DFT (LDA) gives Ca2InN in Cmcm a net spin moment of 0.0 μB/atom. DFT (r2SCAN) gives CoRaO2 in Cmcm a density of 7.89 g/cm³, a formation energy with respect to competing phases of -45 meV per atom and a cohesive energy (E_coh) of 4.92 eV per atom. r2SCANh predicts that Mg2Sn2TeO24S5 in P1 has a calculated direct band gap of 4.32 eV, a calculated band gap in the presence of spin-orbit coupling of 4.32 eV, a density of 3.38 g/cm³ and a formation energy with respect to competing phases of 42 meV per atom. r2SCAN+rVV10 predicts that GaGeSe in R-3m has an enthalpy of formation of -0.4 eV per atom. DFT (r2SCAN) gives the (001) face of Rh2Mo in Cmcm a work function φ of 4.8 eV. DFT (r2SCAN) predicts that InPr15I16O80 in C2 has an enthalpy of formation of -1.5 eV per atom. the study of a defect in HSE06 (with r2SCAN+rVV10's lattice and size correction) predicts that a Cl dopant on a S site (Cl_S) in K2SHI in P2_1/m has a defect acceptor charge transition level (CTL) relative to EV from the HSE06 hybrid functional of 2.70 eV, a HSE06 ionization energy of the deepest defect level, measured from the nearer band edge of 2.00 eV and an EC − ED of the dopant (HSE06) of 2.00 eV. optB88-vdW predicts that 1T-hafnium ditelluride has a cell volume per atom of 31 Å³/atom. r2SCAN, of the electrons alone, at long wavelengths predicts that TiGa4O8 in C2/m has a birefringence Δn of 0.154 and a refractive index of 2.026. DFT (r2SCAN) predicts that the (10-10) face of TiThGe3 in P6_3/mmc has an E_surf of 1.1 J m-2. DFT (r2SCAN) gives Sn2CdMgP4 in I-4 a density of 4.10 g/cm³, a formation energy with respect to competing phases of -1 meV per atom and a cohesive energy (E_coh) of 3.15 eV per atom. r2SCAN+U predicts that Ni16Mg7PbO32 in C2 has a net spin moment of 0.3 μB/atom.